Compound  Symmetry  Method  Remark  Result
KCa<sub>2</sub>AtO<sub>6</sub>  R3  DFT-r2SCAN  -  occupation n_3p per K atom 6.0; occupied K 3p band center relative to the valence band maximum -11.07 eV; occupation n_6p per At atom 1.5; occupied At 6p band center relative to the valence band maximum -4.87 eV; occupation n_2p per O atom 5.1; occupied O 2p band center relative to the valence band maximum -1.48 eV
LaAl3Si2  P6/mmm  DFT-r2SCAN  metallic, and in good metals electrons carry most of the heat  bulk-to-shear modulus ratio 1.94; longitudinal wave velocity 5.99 km s⁻¹; S-wave velocity V<sub>S</sub> 3.31 km s⁻¹; Debye velocity 3.69 km s⁻¹; Debye temperature θ<sub>D</sub> 413 K; amorphous limit of the lattice thermal conductivity 0.99 W/(m·K)
Mg<sub>2</sub>NiIn<sub>2</sub>  Ibam  DFT-r2SCAN  -  λ<sub>dip</sub> (reflectance) 550 nm; R at the reflectance dip 61 %
YMg<sub>4</sub>Pd<sub>2</sub>  P4<sub>2</sub>/mnm  DFT-r2SCAN  -  σ<sub>abs</sub>/V for a small spherical nanoparticle in water at λ = 400–700 nm 28 μm²/μm³; σ<sub>abs</sub>/V for a small spherical nanoparticle in water at λ = 700–1350 nm 2.8 μm²/μm³